Relaxed structures from a DFT study of randomly placed Ir atoms on W sites in W (Im-3m); 3.0 per 100 lattice sites

They can include metastable forms, forms that only their symmetry keeps from distorting, and reference structures, such as a clean host or a free molecule. Many lattices were held, and may come from another functional. Learned potentials proposed many of the starting structures, and made any amorphous part.

A periodic cell (6 Ir and 194 W atoms), relaxed in PBEsol with the lattice free:
200
Lattice="-3.1378 -6.2788 -12.5602 3.1394 -12.5577 6.2797 -14.1324 -1.5694 4.713" pbc="T T T"
W -4.726 -7.845 -10.985
W -6.294 -9.419 -9.422
W -3.137 -9.419 -9.42
W -6.28 -6.281 -9.421
W -3.138 -6.28 -9.419
W -1.571 -10.988 -7.859
W -7.854 -7.851 -7.85
W -10.982 -7.829 -7.887
W -4.706 -7.844 -7.856
W -1.564 -14.128 -7.85
W -7.843 -10.991 -7.809
W -4.71 -10.986 -7.843
W -14.149 -7.815 -7.833
W -4.711 -4.708 -7.849
W -6.282 -15.699 -6.278
W -3.139 -15.698 -6.278
W -12.563 -12.552 -6.281
W -9.43 -12.582 -6.292
W -6.262 -12.574 -6.295
W -3.139 -12.556 -6.281
W -15.699 -9.423 -6.281
W -12.553 -9.401 -6.308
W -9.441 -9.394 -6.305
W -6.261 -9.402 -6.295
W -3.139 -9.419 -6.279
W -9.415 -6.275 -6.269
W -6.279 -6.279 -6.278
W -3.139 -6.277 -6.278
W -12.555 -6.243 -6.276
W -7.854 -17.288 -4.724
W -4.716 -17.269 -4.712
W -1.569 -17.266 -4.711
W -14.132 -14.127 -4.707
W -10.988 -14.126 -4.711
W -7.852 -14.106 -4.713
W -4.711 -14.126 -4.708
W -1.556 -14.126 -4.711
W -14.117 -10.988 -4.706
W -10.952 -10.988 -4.708
Ir -7.868 -10.989 -4.712
W -4.75 -10.988 -4.694
W -1.582 -10.99 -4.711
W -10.994 -7.852 -4.726
W -7.855 -7.885 -4.712
W -4.715 -7.852 -4.708
W -1.576 -7.856 -4.714
W -14.127 -7.849 -4.711
W -7.853 -4.706 -4.708
W -4.712 -4.708 -4.711
W -1.567 -4.709 -4.708
W -12.557 -9.417 -3.151
W -9.436 -18.866 -3.12
W -6.255 -18.825 -3.11
W -12.554 -15.702 -3.136
W -9.414 -15.714 -3.1
W -6.282 -15.698 -3.138
W -3.14 -15.698 -3.142
W 0.001 -15.696 -3.14
W -12.566 -12.552 -3.148
W -9.437 -12.582 -3.116
W -6.258 -12.566 -3.13
W -3.141 -12.557 -3.142
W 0.002 -12.559 -3.142
W -15.699 -9.421 -3.14
W -9.436 -9.402 -3.123
W -6.26 -9.401 -3.12
W -3.14 -9.419 -3.139
W -15.704 -6.283 -3.132
W -12.558 -6.277 -3.127
W -9.413 -6.285 -3.132
W -6.278 -6.278 -3.14
W -3.139 -6.278 -3.141
W -6.284 -3.139 -3.138
W -3.14 -3.14 -3.139
W -14.133 -17.266 -1.567
W -11.01 -17.277 -1.581
W -7.833 -17.291 -1.594
W -4.703 -17.26 -1.56
W -14.133 -14.126 -1.566
W -11.016 -14.112 -1.583
W -7.836 -14.108 -1.597
W -4.704 -14.131 -1.556
W -1.561 -14.133 -1.578
W -14.129 -10.987 -1.567
W -10.988 -10.985 -1.569
W -7.852 -10.982 -1.606
W -1.575 -10.987 -1.568
W -14.133 -7.848 -1.567
W -11.001 -7.843 -1.567
W -7.86 -7.841 -1.576
W -4.708 -7.844 -1.562
W -1.56 -7.839 -1.574
W -14.132 -4.707 -1.569
W -10.995 -4.711 -1.58
W -7.852 -4.705 -1.569
W -4.693 -4.714 -1.572
W -1.526 -4.706 -1.57
W -1.554 -1.574 -1.569
W -4.716 -10.988 -1.529
W -12.564 -18.829 0.008
W -12.523 -15.696 0
Ir -9.406 -15.683 -0.009
W -6.318 -15.697 0.004
W -3.153 -15.695 0.003
W -0.003 -15.697 0
W -12.56 -12.558 0.003
W -9.419 -12.594 0.005
W -6.303 -12.581 -0.021
W -3.121 -12.574 -0.015
W 0.003 -12.56 0.001
W -12.56 -9.42 0.001
W -9.413 -9.44 -0.001
W -6.297 -9.401 -0.014
W -3.123 -9.4 -0.019
W 0 -9.421 0.002
W -12.568 -6.286 0.03
W -9.418 -6.28 0.007
W -6.277 -6.282 0
W -3.142 -6.276 0.001
W -0.019 -6.298 0.015
W -6.264 -3.172 -0.012
W -9.423 -3.146 0.028
W -3.146 -3.139 0.002
W -0.017 -3.121 0.016
W 0.002 -0.002 0.001
W -10.991 -4.705 1.495
Ir -7.803 -1.5 1.526
W -11.007 -17.281 1.588
W -7.834 -17.285 1.585
W -11.009 -14.109 1.59
W -7.828 -14.102 1.596
W -4.712 -14.091 1.586
W -1.575 -14.126 1.57
W 1.567 -14.121 1.565
W -14.127 -10.989 1.572
W -10.977 -10.987 1.57
W -7.814 -10.982 1.557
Ir -4.716 -10.995 1.569
W -1.611 -10.988 1.568
W 1.555 -10.988 1.571
W -14.151 -7.865 1.555
W -10.974 -7.863 1.554
W -4.714 -7.885 1.574
W -1.578 -7.855 1.573
W -7.853 -7.832 1.568
W -14.147 -4.689 1.553
W -7.842 -4.677 1.558
W -4.716 -4.719 1.587
W -1.576 -4.709 1.57
W -4.751 -1.573 1.574
W -12.554 -15.692 3.137
W -9.416 -15.696 3.103
W -9.42 -12.554 3.138
W 0.006 -12.558 3.142
W -12.567 -12.537 3.147
W -12.557 -9.376 3.142
W -9.423 -9.405 3.142
W 0.002 -9.419 3.14
Ir -12.553 -6.269 3.145
W -6.297 -6.274 3.137
W -3.148 -6.274 3.14
W -0.001 -6.277 3.138
W -9.461 -6.24 3.144
W -12.52 -3.184 3.139
W -6.278 -15.696 3.152
W -6.291 -12.57 3.164
W -3.117 -12.575 3.163
W -6.298 -9.396 3.163
W -3.123 -9.4 3.157
Ir -9.475 -3.215 3.222
W -6.312 -3.159 3.153
W -10.989 -14.127 4.714
W -7.857 -14.135 4.723
W -4.713 -14.127 4.745
W -1.567 -14.133 4.721
W -10.993 -10.989 4.71
W -7.858 -10.984 4.699
W -4.713 -10.99 4.674
W -1.565 -10.981 4.699
W 1.574 -10.992 4.708
W -10.979 -7.862 4.728
W -4.715 -7.852 4.709
W -7.865 -7.849 4.706
W -1.561 -7.846 4.711
W -7.813 -4.731 4.735
W -10.997 -4.713 4.77
W -9.416 -15.697 6.269
W -9.431 -12.556 6.279
W -0.001 -12.559 6.28
W -6.315 -12.538 6.266
W -3.12 -12.539 6.264
W -12.561 -9.422 6.281
W -9.414 -9.422 6.29
W -6.276 -9.421 6.297
W -12.574 -6.29 6.259
W -7.819 -14.118 7.843
W -10.974 -14.129 7.856
W -10.993 -10.989 7.853
W -7.848 -10.989 7.855
W -9.421 -12.581 9.414

A periodic cell (6 Ir and 194 W atoms), relaxed in PBEsol with the lattice free:
200
Lattice="0.0015 -6.2767 -12.5573 -12.5615 -6.2763 3.1407 -6.2842 12.5597 -6.281" pbc="T T T"
W -6.285 6.282 -18.802
W -7.87 4.697 -17.285
W -15.709 0.009 -15.696
W -12.575 0.015 -15.687
W -6.292 0.043 -15.709
W -9.419 3.144 -15.695
W -12.563 3.151 -15.698
W -6.281 3.181 -15.698
Ir -6.279 6.283 -15.69
W -17.259 -1.579 -14.141
W -14.13 -1.565 -14.129
W -10.97 -1.56 -14.124
W -7.813 -1.57 -14.129
Ir -4.728 -1.574 -14.133
W -4.712 1.537 -14.127
W -17.254 1.592 -14.145
W -14.133 1.575 -14.125
W -10.988 1.575 -14.126
W -7.851 1.572 -14.115
W -10.994 4.712 -14.131
W -7.872 4.691 -14.109
W -4.697 4.681 -14.113
W -9.418 -6.269 -12.557
W -15.704 -3.133 -12.554
W -12.564 -3.135 -12.556
W -15.744 0.006 -12.557
W -12.584 0.011 -12.559
W -9.426 0 -12.558
W -15.707 3.143 -12.56
W -12.565 3.142 -12.558
W -6.277 3.145 -12.558
W -9.418 6.282 -12.559
W -6.28 6.283 -12.597
W -6.31 -3.16 -12.536
W -9.424 -3.134 -12.536
W -3.132 -3.149 -12.548
W -6.295 0.027 -12.545
W -3.12 0.023 -12.541
W -9.426 3.135 -12.534
W -14.168 -7.844 -10.988
W -11.005 -7.843 -10.984
W -7.855 -7.849 -10.985
W -4.71 -7.845 -10.987
W -14.135 -4.708 -11.004
W -11.013 -4.719 -11.005
W -7.841 -4.724 -11
W -4.711 -4.706 -10.99
W -1.581 -4.693 -11.002
W -14.132 -1.566 -10.987
W -11.011 -1.554 -11.011
W -4.698 -1.577 -11.037
W -7.823 -1.537 -11.007
W -17.249 1.594 -10.968
W -14.129 1.575 -10.974
W -10.987 1.579 -10.982
W -4.717 1.568 -10.987
W -14.136 4.712 -10.99
W -10.998 4.719 -10.996
W -7.857 4.714 -10.985
W -4.712 4.711 -11.001
W -7.853 7.849 -10.988
W -7.859 1.583 -10.943
W -12.562 -9.413 -9.416
W -9.414 -9.395 -9.426
W -12.558 -6.271 -9.419
W -6.267 -6.272 -9.418
W -3.101 -6.277 -9.418
W -9.416 -6.235 -9.421
W -15.68 -3.14 -9.413
W -12.525 -3.136 -9.416
Ir -9.409 -3.134 -9.421
W -6.321 -3.133 -9.414
W -3.154 -3.14 -9.417
W -9.456 -0.063 -9.441
W -15.703 0.007 -9.42
W -12.568 0 -9.419
W -6.264 -0.018 -9.437
W -3.145 0 -9.417
W -15.699 3.149 -9.41
W -12.558 3.136 -9.416
W -9.435 3.144 -9.387
W -3.143 3.141 -9.417
W -6.263 3.173 -9.435
W -12.572 6.29 -9.424
W -9.419 6.273 -9.414
W -6.278 6.286 -9.435
W -6.284 9.422 -9.418
W -14.127 -7.844 -7.85
W -4.711 -4.707 -7.851
W -4.712 -1.566 -7.868
W -1.569 -1.565 -7.854
Ir -7.813 1.52 -7.909
W -10.96 1.56 -7.864
W -4.75 1.575 -7.85
W -17.284 4.719 -7.856
W -11.005 4.735 -7.891
W -7.839 4.68 -7.862
W -7.841 7.836 -7.851
W -10.989 -7.843 -7.848
W -7.852 -7.843 -7.847
W -14.129 -4.698 -7.846
W -11.007 -4.721 -7.832
W -7.834 -4.715 -7.827
W -1.584 -4.69 -7.832
W -14.132 -1.56 -7.846
W -11.004 -1.548 -7.83
W -7.834 -1.502 -7.83
W -17.272 1.576 -7.845
W -14.12 1.577 -7.809
W -14.136 4.711 -7.849
W -4.713 4.711 -7.835
W -10.99 7.854 -7.849
W -12.565 -9.454 -6.276
W -12.568 -6.291 -6.27
W -9.421 -6.271 -6.282
W -6.273 -6.282 -6.275
W -12.56 -3.138 -6.28
W -9.418 -3.123 -6.319
W -6.285 -3.133 -6.282
W -3.146 -3.132 -6.276
W -0.002 -3.143 -6.28
W -15.721 -0.013 -6.297
W -12.547 -0.003 -6.293
W -9.437 0.032 -6.263
W -3.143 0.003 -6.28
W -3.157 3.14 -6.281
W -15.71 3.161 -6.296
W -12.496 3.164 -6.301
W -6.31 3.154 -6.266
W -9.424 6.243 -6.277
W -15.704 6.284 -6.277
W -12.562 6.28 -6.277
W -6.285 6.276 -6.286
W -9.429 9.402 -6.285
W -6.285 9.419 -6.279
W -6.257 -0.007 -6.241
Ir -9.47 3.201 -6.207
W -7.857 1.553 -4.75
W -10.989 -7.844 -4.71
W -14.145 -4.69 -4.71
W -10.992 -4.705 -4.712
W -7.85 -4.706 -4.712
W -4.708 -4.707 -4.708
W -10.995 -1.573 -4.707
W -7.856 -1.566 -4.713
W -4.704 -1.577 -4.705
W -1.57 -1.57 -4.711
W -14.134 -1.529 -4.71
W -11.057 1.542 -4.692
W -17.239 1.571 -4.707
Ir -14.131 1.582 -4.709
W -4.718 1.572 -4.712
W -17.274 4.709 -4.713
W -14.132 4.673 -4.714
W -11.016 4.73 -4.689
W -7.816 4.729 -4.688
W -4.712 4.707 -4.663
W -14.136 7.838 -4.71
W -10.996 7.85 -4.71
W -4.711 7.847 -4.71
W -7.858 7.854 -4.715
W -9.424 -3.136 -3.158
W -9.422 3.142 -3.163
W -6.304 3.121 -3.165
W -3.124 3.123 -3.161
W -12.563 -6.276 -3.137
W -9.422 -6.273 -3.139
W -12.567 -3.138 -3.144
W -6.284 -3.138 -3.14
W -3.142 -3.142 -3.134
W -15.722 -0.018 -3.123
W -12.553 -0.023 -3.117
W -9.419 0.009 -3.147
W -6.276 0 -3.134
W -3.139 0.003 -3.137
W -15.717 3.156 -3.126
W -12.539 3.165 -3.123
W -9.423 6.279 -3.142
W -14.127 -4.711 -1.578
W -10.99 -4.706 -1.57
W -7.851 -4.705 -1.566
W -14.133 -1.567 -1.569
W -10.983 -1.574 -1.561
W -7.852 -1.566 -1.57
W -4.711 -1.557 -1.568
W -1.571 -1.572 -1.569
W -14.127 1.581 -1.612
W -10.99 1.573 -1.573
W -7.855 1.574 -1.588
W -4.716 1.607 -1.574
W -1.574 1.571 -1.57
W -12.562 -6.274 0.017
W -12.564 -3.137 0
W -9.421 -3.134 -0.004
W -6.28 -3.139 0
W -15.687 0.022 -0.016
W -12.568 -0.004 -0.006
W -6.276 -0.005 -0.005
W -3.139 -0.003 0.002
W -10.992 -4.709 1.572

A periodic cell (6 Ir and 194 W atoms), relaxed in PBEsol with the lattice free:
200
Lattice="0.0003 12.5689 6.2863 -0.0011 6.2828 -12.5691 -15.6985 0.0003 -0.0013" pbc="T T T"
W -14.128 7.857 -10.994
W -10.988 7.856 -10.998
W -7.851 7.854 -10.996
W -4.71 7.853 -10.998
W -1.573 7.868 -10.996
W -3.138 6.242 -9.43
W -12.566 6.289 -9.434
W -9.422 6.276 -9.428
W -6.272 6.273 -9.436
W -0.007 6.28 -9.427
W -12.558 9.428 -9.428
W -9.421 9.425 -9.432
W -6.281 9.421 -9.43
W -3.14 9.411 -9.444
W -0.002 9.426 -9.429
W -3.16 12.548 -9.407
W -15.683 12.553 -9.411
W -6.282 12.565 -9.413
W -14.132 4.711 -7.857
W -11.008 4.725 -7.883
W -7.831 4.719 -7.875
W -7.852 7.847 -7.856
W -4.711 7.849 -7.858
W -14.128 7.855 -7.855
W -10.988 7.851 -7.853
W -1.572 7.855 -7.854
W -10.987 10.999 -7.851
W -7.851 10.993 -7.856
W -4.714 10.986 -7.85
W -1.573 10.996 -7.856
W -14.137 14.132 -7.851
W -10.988 14.142 -7.858
W -4.706 14.137 -7.859
W -1.575 14.139 -7.896
W -4.725 4.724 -7.841
W -1.556 4.729 -7.834
W -14.123 10.99 -7.848
W -7.842 14.131 -7.846
W -15.692 3.142 -6.285
W -12.52 3.142 -6.284
W -6.316 3.142 -6.283
W -3.144 3.147 -6.275
Ir -9.449 3.17 -6.256
W -9.425 6.239 -6.284
W -15.685 6.297 -6.285
W -12.553 6.28 -6.284
W -6.294 6.293 -6.285
W -3.14 6.282 -6.286
W -12.557 9.425 -6.285
W -9.428 9.405 -6.294
W -6.28 9.426 -6.285
W -3.134 9.419 -6.294
W 0 9.429 -6.283
W -15.697 12.563 -6.291
W -12.556 12.568 -6.284
W -9.419 12.564 -6.281
W -6.285 12.559 -6.254
W -3.141 12.57 -6.284
W -12.56 15.708 -6.283
W -9.425 15.712 -6.273
W -6.278 15.705 -6.28
W -3.134 15.717 -6.256
W -0.002 15.708 -6.283
W -4.71 14.139 -4.755
W -14.133 4.707 -4.717
W -11.014 4.722 -4.689
W -7.829 4.726 -4.696
W -4.726 4.727 -4.736
W -1.556 4.725 -4.733
W -1.573 7.85 -4.698
W -14.13 7.855 -4.714
W -10.989 7.851 -4.712
W -7.849 7.852 -4.715
W -4.71 7.851 -4.713
W -14.129 10.999 -4.71
W -10.989 10.997 -4.697
W -7.871 10.975 -4.732
W -4.685 10.978 -4.734
W -1.569 10.997 -4.712
W -14.13 14.14 -4.712
W -10.988 14.14 -4.711
W -1.559 14.122 -4.745
W -7.862 14.156 -4.72
W -14.13 17.28 -4.711
W -10.99 17.283 -4.728
W -7.851 17.28 -4.713
W -4.727 17.294 -4.729
W -1.554 17.301 -4.732
W -9.412 3.146 -3.183
Ir -3.131 3.157 -3.152
Ir -6.284 12.523 -3.151
W -12.569 3.142 -3.145
W -6.245 3.148 -3.147
W -0.04 3.144 -3.144
W -12.565 6.289 -3.135
W -9.421 6.284 -3.143
W -6.272 6.305 -3.132
W -3.139 6.252 -3.143
W -0.004 6.282 -3.14
W -12.556 9.427 -3.14
W -9.416 9.429 -3.141
W -3.143 9.429 -3.142
W -0.003 9.428 -3.14
W -6.278 9.466 -3.142
W -12.554 12.563 -3.146
W -9.383 12.567 -3.142
W -3.179 12.605 -3.14
W -0.018 12.572 -3.143
W -12.568 15.709 -3.141
W -9.408 15.707 -3.103
W -6.238 15.671 -3.14
Ir -3.121 15.722 -3.129
W -0.043 15.707 -3.139
W -14.136 1.578 -1.566
W -10.987 1.57 -1.572
W -7.844 1.578 -1.57
W -4.724 1.554 -1.558
W -1.557 1.554 -1.556
W -14.123 4.704 -1.58
W -10.988 4.712 -1.57
W -7.851 4.712 -1.574
W -4.731 4.721 -1.561
W -14.137 7.849 -1.577
W -10.988 7.855 -1.57
W -7.842 7.85 -1.576
W -4.706 7.856 -1.57
W -14.121 11.006 -1.577
W -4.697 10.991 -1.557
W -1.569 10.997 -1.569
W -14.136 14.149 -1.577
W -11.001 14.12 -1.591
W -7.836 14.148 -1.579
W -1.563 14.12 -1.552
W -1.549 4.734 -1.547
W -1.574 7.854 -1.537
W -10.987 10.999 -1.531
W -7.878 10.978 -1.542
W -4.71 14.144 -1.519
W -15.687 0.001 -0.001
W -12.555 0 -0.002
W -9.423 0 -0.003
W -3.137 0.001 -0.003
W -12.557 3.144 -0.002
W -9.419 3.145 -0.018
W -6.278 3.144 -0.004
W -3.141 3.139 -0.035
W -0.003 3.145 0
W -15.678 6.276 -0.009
W -12.557 6.286 0.004
W -9.421 6.287 0.001
W -6.286 6.292 0.012
W -3.163 6.262 -0.021
W -15.683 9.443 -0.016
W -12.576 9.413 -0.015
W -9.408 9.415 -0.009
W -6.279 9.429 0.003
W -3.153 9.442 -0.009
W -15.687 12.557 -0.001
W -12.568 12.59 -0.016
W -9.397 12.647 -0.022
W -6.291 12.556 -0.033
W -3.142 12.571 0.004
W -14.129 4.718 1.571
W -10.988 4.729 1.574
W -7.849 4.714 1.572
W -4.708 4.713 1.572
W -1.572 4.75 1.574
Ir -1.583 7.848 1.567
W -14.163 7.859 1.57
W -10.997 7.892 1.568
W -7.838 7.857 1.571
W -4.67 7.856 1.573
W -14.094 10.996 1.569
Ir -10.974 11.002 1.553
W -7.888 10.997 1.573
W -4.719 10.997 1.574
W -1.56 10.959 1.573
W -14.13 14.136 1.569
W -11.009 14.076 1.593
W -7.83 14.121 1.583
W -4.723 14.125 1.556
W -1.554 14.106 1.552
W -12.555 6.29 3.141
W -9.421 6.287 3.143
W -6.28 9.426 3.145
W -6.273 12.565 3.136
W -3.137 12.61 3.14
W -0.004 12.569 3.144
W -15.682 9.443 3.159
W -12.572 9.414 3.154
W -9.403 9.411 3.161
W -3.156 9.461 3.174
W -12.579 12.579 3.166
W -9.402 12.591 3.158
W -14.119 11.003 4.719
W -10.984 10.998 4.678
W -7.853 10.996 4.712
W -4.717 11.005 4.717
W -1.569 10.998 4.711
W -6.291 12.566 6.282
